Compound; Case; Functional; Remark; Transition-state Bader charge of the reacting Cl atom [e]
RuAl(110) with 4.0 Cl per nm² on its terrace; etch step *RuCl + *Cl → RuCl2(g) (the Ru is an adatom, and takes Cl from the terrace), 1.00 nm² cell; r2SCAN+rVV10; "its electronic state is in doubt; r2SCAN+rVV10's magnetism here may be an artefact"; -0.64